crystal & system & functional & remark & result \\
\hline
incorporated water (one molecule, as H2O or two hydroxyls) in amorphous In-Ga-Zn-O with [In]:[Ga]:[Zn] = 2:1:3 & at a site beside a void where it rests at charge 0 as two hydroxyls, with O bonded to Zn at 2.01 Å, In at 2.18 Å, In at 2.30 Å, and O bonded to Zn at 1.92 Å, In at 2.13 Å, Fermi level at the conduction band minimum, against water vapour & HSE06 (relaxed in HSE06) & a learned potential made the glass; not checked against measurements, and a related check on crystals missed; without dispersion; one site in one model & formation energy (charge 0) -0.81 eV \\
NbH$_{2}$ adsorbed on the (10$\bar{1}$2) facet of NbSi$_{2}$ with Si as the terminating layer & - & rev-vdW-DF2 & this method missed its lab check; the surface itself rearranges & formation energy (against Nb(s) and H2(g)) -0.56 eV \\
IrF adsorbed on B-precovered Ir(211) with 16.4 B atoms per nm² & 1.09 nm² cell & RPBE//rev-vdW-DF2 & the same calculation in rev-vdW-DF2 missed its lab check on clean surfaces & formation energy (against Ir(s), HF(g) and H2(g)) -0.79 eV; change in adsorption energy from the clean surface (positive if weaker) -0.63 eV \\
one added water molecule (whole or as two hydroxyls) in amorphous In-Ga-Zn oxide (In:Ga:Zn = 5:1:6) & mean over sites beside voids, Fermi level at the conduction band minimum, against water vapour & DD-PBE0 & a learned potential made the glass; not checked against measurements, and a related check on crystals missed; without dispersion & formation energy (charge 0, as two hydroxyls) -0.91 eV; formation energy (charge 0, as a whole molecule) -0.38 eV \\
SiBr adsorbed on Si-terminated TiSi$_{2}$(111) (Strukturbericht C54) & - & RPBE//rev-vdW-DF2 & the same calculation in rev-vdW-DF2 missed its lab check & formation energy (against SiH4(g), HBr(g) and H2(g)) -0.51 eV \\
adsorbed CCCHCHCHCC on Ru(10$\bar{1}$5) & - & rev-vdW-DF2 & this method missed its lab check & formation energy (against CH4(g) and H2(g)) 6.70 eV \\
interstitial O in loosely packed, low-density amorphous InGaZnO$_{4}$ (4.75 g/cm³) & at a site where it rests at charge 0 as a peroxide ion, with O bonded to Zn at 1.95 Å, In at 2.15 Å, and O bonded to Zn at 2.12 Å, In at 2.29 Å, In at 2.31 Å, Fermi level at the conduction band minimum, against ½O2 & HSE06 & a learned potential made the glass; not checked against measurements, and a related check on crystals missed; a single hole may be bound too weakly; one site in one model & formation energy (charge -1) 0.06 eV \\
CH2CHC adsorbed on Si-terminated IrSi(011) (axes b < a < c) & - & optB88-vdW//rev-vdW-DF2 & the same calculation in rev-vdW-DF2 missed its lab check & formation energy (against CH4(g) and H2(g)) 3.24 eV \\
Mo(HCl)(NH$_{2}$)Cl$_{4}$(ads) on β-Mo$_{2}$N(001) (Mo/N-term.) & - & RPBE//rev-vdW-DF2 & the same calculation in rev-vdW-DF2 missed its lab check; some starts fell apart, so it may be short-lived & formation energy (against Mo(s), HCl(g), NH3(g) and H2(g)) -1.93 eV \\
single Cl-for-O substitution in an amorphous oxide with cation composition In:Ga:Zn = 4:2:3 & at an O site originally bonded to In at 2.10 Å, In at 2.11 Å, In at 2.18 Å, Fermi level at the conduction band minimum, against ½Cl2 and ½O2 & HSE06 & a learned potential made the glass; not checked against measurements; one site in one model; may include the glass's own relaxation; includes a lasting rearrangement of the glass & formation energy (charge -1) 3.54 eV \\
AlHI adsorbed on the (110) facet of Al$_{3}$Ti with Al as the terminating layer & - & RPBE//rev-vdW-DF2 & the same calculation in rev-vdW-DF2 missed its lab check & formation energy (against Al(s) and HI(g)) -1.53 eV \\
adsorbed W(C$_{2}$H$_{5}$)F$_{2}$ on W(110) & - & optB88-vdW//rev-vdW-DF2 & the same calculation in rev-vdW-DF2 missed its lab check & formation energy (against W(s), CH4(g), HF(g) and H2(g)) -1.37 eV \\
SiHF$_{2}$ adsorbed on the (111) facet of CoSi$_{2}$ with Si as the terminating layer & - & r2SCAN+rVV10//rev-vdW-DF2 & the same calculation in rev-vdW-DF2 missed its lab check & formation energy (against HF(g), SiH4(g) and H2(g)) -3.61 eV \\
O adatom on the Mo(110) surface with an initial (CH$_{3}$)$_{3}$CN areal density of 1.7 nm⁻² & 1.75 nm² cell & RPBE//rev-vdW-DF2 & the same calculation in rev-vdW-DF2 missed its lab check on clean surfaces & formation energy (against H2O(g) and H2(g)) -1.48 eV \\
N dopant at the O site of amorphous Ga-Zn-O with cation ratio Ga:Zn = 1:1 & at an O site originally bonded to Ga at 1.80 Å, Zn at 1.85 Å, Zn at 1.96 Å, Fermi level at the conduction band minimum, against ½N2 and ½O2 & HSE06 & a learned potential made the glass; not checked against measurements, and a related check on crystals missed; one site in one model & formation energy (charge +1) 6.12 eV; formation energy (charge -1) 3.60 eV \\
CH3CC adsorbed on N-terminated ε-TaN(10-11) & - & optB88-vdW//rev-vdW-DF2 & the same calculation in rev-vdW-DF2 missed its lab check & formation energy (against CH4(g) and H2(g)) 2.24 eV \\
cyclo[C(CH3)(NCH3)N(CH3)SiH] adsorbed on Co(0001) & - & rev-vdW-DF2 & this method missed its lab check; some starts fell apart, so it may be short-lived & formation energy (against CH4(g), NH3(g), SiH4(g) and H2(g)) 2.86 eV \\
Ru(tmm)(CO)2 adsorbed on Ru/Si-terminated CsCl-type RuSi(110) & tmm: trimethylenemethane & rev-vdW-DF2 & this method missed its lab check & formation energy (against Ru(s), CH4(g), H2O(g) and H2(g)) 6.42 eV \\
interstitial O in amorphous Ga-Zn oxide (Ga:Zn = 2:1) & at a site where it rests at charge 0 as a peroxide ion, with O bonded to Ga at 1.85 Å, Ga at 1.97 Å, and O bonded to Zn at 2.03 Å, Ga at 2.13 Å, Fermi level at the conduction band minimum, against ½O2 & r2SCAN & a learned potential made the glass; not checked against measurements, and a related check on crystals missed; a single hole may be bound too weakly; one site in one model & formation energy (charge -1) 0.00 eV \\
adsorbed NHN on Rh(111) & - & optB88-vdW//rev-vdW-DF2 & the same calculation in rev-vdW-DF2 missed its lab check & formation energy (against NH3(g) and H2(g)) 1.52 eV \\
Zr(cyclo[CCHCHCHCH]) adsorbed on Si-terminated ZrSi2(021) (axes c < a < b) & - & optB88-vdW//rev-vdW-DF2 & the same calculation in rev-vdW-DF2 missed its lab check & formation energy (against Zr(s), CH4(g) and H2(g)) 3.69 eV \\
Ta(CH$_{3}$O)$_{3}$ adsorbed on the (110) facet of Al$_{3}$Ta with Al as the terminating layer & - & optB88-vdW//rev-vdW-DF2 & the same calculation in rev-vdW-DF2 missed its lab check & formation energy (against Ta(s), CH4(g), H2O(g) and H2(g)) -0.71 eV \\
Me-amd adsorbed on Si-terminated MnP-type RhSi(011) (axes b < a < c) & Me-amd: N,N'-dimethylacetamidinate & rev-vdW-DF2 & this method missed its lab check & formation energy (against CH4(g), NH3(g) and H2(g)) 2.61 eV \\
N dopant at the O site of amorphous In-Ga-O with cation ratio In:Ga = 1:1 & at an O site originally bonded to Ga at 2.02 Å, In at 2.09 Å, In at 2.17 Å, In at 2.33 Å, Fermi level at the conduction band minimum, against ½N2 and ½O2 & HSE06 (relaxed in HSE06) & a learned potential made the glass; not checked against measurements, and a related check on crystals missed; one site in one model & formation energy (charge +1) 6.05 eV; formation energy (charge 0) 4.82 eV; formation energy (charge -1) 3.05 eV \\